r²SCAN with HSE06 band edges gives the C_N defect in Ga2MgSiN4 (I-42m) a transition level above valence band (+2/+1) of 0.30 eV, a transition level below conduction band (+2/+1) of 3.89 eV, a transition level above valence band (+1/0) of 0.42 eV, a transition level below conduction band (+1/0) of 3.77 eV, a transition level above valence band (0/-1) of 2.06 eV and a transition level below conduction band (0/-1) of 2.13 eV.
r²SCAN+rVV10 with HSE06 band edges gives the H_i defect in AcCl3 (actinium chloride) (P6_3/m) a transition level above valence band (+1/-1) of 3.91 eV and a transition level below conduction band (+1/-1) of 2.46 eV.
r²SCAN with HSE06 band edges predicts that the Si_Zn defect in petedunnite (ZnCaSi2O6) (remark: further charges may be stable) has a transition level above valence band (+2/0) of 5.04 eV and a transition level below conduction band (+2/0) of 1.14 eV.
HSE06 predicts that Al on Sn's site in chalcopyrite MgSnAs2 (I-42d) has a transition level above valence band (0/-1) of 0.03 eV and a transition level below conduction band (0/-1) of 1.27 eV.